formula & symmetry & system & theory & remark & result \\
\hline
m-zirconia & - & complex of a Si atom occupying a Zr lattice site and a Ga atom occupying a Zr lattice site, charge 0, spin 1/2, about C1 symmetry, nucleus: O with 1 O at 2.13 Å and 3 Zr at 2.16 to 2.22 Å, with the most spin & PBEsol on HSE06 geometries & a lower, rearranged state exists & ¹⁷O isotropic hyperfine coupling constant -56.8 MHz; axial component of the ¹⁷O hyperfine tensor, (A∥ − A_iso)/2 -76.7 MHz; ¹⁷O quadrupole coupling constant -6.34 MHz; integrated spin magnetization in the atom's Voronoi volume 0.489 electrons \\
m-hafnium oxide & - & complex of a Sn atom occupying a Hf lattice site and an In atom occupying a Hf lattice site, charge 0, spin 1/2, about C1 symmetry, nucleus: O with 2 Hf at 2.01 to 2.04 Å and 1 In at 2.20 Å, 2.8 Å from the atom with the most spin & DD-PBE0 on HSE06 geometries & a lower, rearranged state exists & ¹⁷O isotropic hyperfine coupling constant -2.71 MHz; axial component of the ¹⁷O hyperfine tensor, (A∥ − A_iso)/2 -4.83 MHz; ¹⁷O quadrupole coupling constant 0.70 MHz; integrated spin magnetization in the atom's Voronoi volume 0.025 electrons \\
sapphire (alumina) & - & complex of a Zr atom occupying an Al lattice site and a Ca atom occupying an Al lattice site, charge +1, spin 1/2, about C1 symmetry, nucleus: O with 4 Al at 1.86 to 1.98 Å, 2.61 Å from the atom with the most spin & r2SCAN on HSE06 geometries & in a test radical the isotropic part was over 25% off the all-electron value & ¹⁷O isotropic hyperfine coupling constant -5.00 MHz; axial component of the ¹⁷O hyperfine tensor, (A∥ − A_iso)/2 -6.19 MHz \\
tetragonal SrTiO3 & I4/mcm & Co on Ti's site, charge -1, spin 2, about C1 symmetry, nucleus: O with 1 Ti at 1.87 Å, 1 Co at 2.02 Å and 2 Sr at 2.66 to 2.67 Å, 2.02 Å from the atom with the most spin & PBEsol on HSE06 geometries & the ground state is unsure; some of the distortion may be the host's own & ¹⁷O isotropic hyperfine coupling constant -14.0 MHz; axial component of the ¹⁷O hyperfine tensor, (A∥ − A_iso)/2 -2.25 MHz; ¹⁷O quadrupole coupling constant -1.27 MHz; integrated spin magnetization in the atom's Voronoi volume 0.132 electrons \\
magnesium oxide (MgO) & Fm-3m & complex of the Mg vacancy and a Ti atom occupying a Mg lattice site, charge -2, spin 1, about C2v symmetry, nucleus: O with 6 Mg at 2.07 to 2.18 Å, 4.7 Å from the atom with the most spin, mean of 4 alike & r2SCAN on HSE06 geometries & in a test radical the isotropic part was over 25% off the all-electron value & ¹⁷O isotropic hyperfine coupling constant -0.44 MHz; axial component of the ¹⁷O hyperfine tensor, (A∥ − A_iso)/2 -0.13 MHz \\
ordered Hf0.5Zr0.5O2 & Pc & Rh atom occupying a Hf lattice site, polar orthorhombic phase, Hf and Zr in alternate (001) planes, charge +1, spin 1, about C1 symmetry, nucleus: O with 1 Rh at 1.80 Å, 1 Hf at 2.48 Å and 1 Zr at 2.51 Å, 1.8 Å from the atom with the most spin & r2SCAN on HSE06 geometries & in a test radical the isotropic part was over 25% off the all-electron value & ¹⁷O isotropic hyperfine coupling constant -34.9 MHz; axial component of the ¹⁷O hyperfine tensor, (A∥ − A_iso)/2 22.4 MHz \\
rutile titanium dioxide & - & Mn atom occupying a Ti lattice site, charge +1, spin 2, about C1 symmetry, nucleus: O with 1 Mn at 1.86 Å and 2 Ti at 1.95 to 1.96 Å, 1.86 Å from the atom with the most spin & PBEsol on HSE06 geometries & a lower, rearranged state exists & ¹⁷O isotropic hyperfine coupling constant 1.73 MHz; axial component of the ¹⁷O hyperfine tensor, (A∥ − A_iso)/2 1.45 MHz; ¹⁷O quadrupole coupling constant -3.22 MHz; integrated spin magnetization in the atom's Voronoi volume 0.039 electrons \\
rutile germanium dioxide & P42/mnm & Tc atom occupying a Ge lattice site, charge +2, spin 1/2, about D2h symmetry, nucleus: O with 3 Ge at 1.88 to 1.93 Å, 3.33 Å from the atom with the most spin, mean of 4 alike & DD-PBE0 on HSE06 geometries & - & ¹⁷O isotropic hyperfine coupling constant -0.47 MHz; axial component of the ¹⁷O hyperfine tensor, (A∥ − A_iso)/2 -0.27 MHz; ¹⁷O quadrupole coupling constant 7.84 MHz; integrated spin magnetization in the atom's Voronoi volume 0.000 electrons \\
cubic yttrium oxide & Ia-3 & complex of the O vacancy and a Hf atom occupying an Y lattice site, charge 0, spin 1/2, on the Y site with 6 O at a mean 2.28 Å, about C1 symmetry, nucleus: O with 4 Y at 2.22 to 2.29 Å, 4.28 Å from the atom with the most spin & DD-PBE0 on HSE06 geometries & - & ¹⁷O isotropic hyperfine coupling constant -14.0 MHz; axial component of the ¹⁷O hyperfine tensor, (A∥ − A_iso)/2 -2.91 MHz; ¹⁷O quadrupole coupling constant -0.82 MHz; integrated spin magnetization in the atom's Voronoi volume 0.054 electrons \\
α-quartz silica & - & Bi atom occupying a Si lattice site, charge 0, spin 1/2, about C1 symmetry, nucleus: O with 2 Si at 1.59 to 1.60 Å, 2.54 Å from the atom with the most spin & PBEsol on HSE06 geometries & - & ¹⁷O isotropic hyperfine coupling constant -9.25 MHz; axial component of the ¹⁷O hyperfine tensor, (A∥ − A_iso)/2 -2.97 MHz; ¹⁷O quadrupole coupling constant -4.86 MHz; integrated spin magnetization in the atom's Voronoi volume 0.018 electrons \\
beta-gallium oxide & C2/m & Au atom occupying a Ga lattice site, charge +1, spin 1/2, on the Ga site with 6 O at a mean 2.00 Å, about C1 symmetry, nucleus: O with 2 Ga at 1.87 to 2.00 Å and 1 Au at 2.00 Å, 2.0 Å from the atom with the most spin & DD-PBE0 on HSE06 geometries & - & ¹⁷O isotropic hyperfine coupling constant -12.7 MHz; axial component of the ¹⁷O hyperfine tensor, (A∥ − A_iso)/2 -6.14 MHz; integrated spin magnetization in the atom's Voronoi volume 0.032 electrons \\
hafnon (hafnium silicate) & - & complex of the Hf vacancy and a Ti atom occupying a Hf lattice site, charge -1, spin 1/2, about C1 symmetry, nucleus: O with 1 Si at 1.63 Å and 2 Hf at 2.11 to 2.33 Å, 2.69 Å from the atom with the most spin & r2SCAN on HSE06 geometries & this charge is never the stable one; in a test radical the isotropic part was over 25% off the all-electron value & ¹⁷O isotropic hyperfine coupling constant -10.4 MHz; axial component of the ¹⁷O hyperfine tensor, (A∥ − A_iso)/2 -8.88 MHz \\